formula  space group  system  theory  result
Mg3Zn2  Immm  (100) surface, 8.8 Å film  HSE06  computed band gap 0.00 eV
HfPt₃S₂Se₆  Cm  -  r²SCAN+D3(BJ)  lattice constant a 23.73 Å; lattice constant b 3.674 Å; lattice constant c 6.249 Å